{"compound": "rhombohedral strontium bismuth aluminum oxide SrBi₂Al₂O₇", "space_group": "R32", "method": "r2SCAN meta-GGA", "F_vib(50 K) [meV/atom]": 67, "F_vib(100 K) [meV/atom]": 64, "F_vib(200 K) [meV/atom]": 50, "F_vib(298 K) [meV/atom]": 30, "F_vib(600 K) [meV/atom]": -68, "F_vib(1000 K) [meV/atom]": -254}